First-principles data

| formula | space group | system | method | remark | isotropic ⁶⁹Ga hyperfine coupling a [MHz] | axial ⁶⁹Ga hyperfine coupling b (A∥ = a + 2b) [MHz] |
|---|---|---|---|---|---|---|
| wurtzite GaN | P63mc | Sn on Ga's site next to a vacancy of N, charge +1, spin 1/2, about C1 symmetry, nucleus: Ga with 4 N at 1.94 to 1.96 Å, 5.18 Å from the atom with the most spin | DD-PBE0 on HSE06 geometries | the isotropic part lacks core polarization | 50.5 | 3.42 |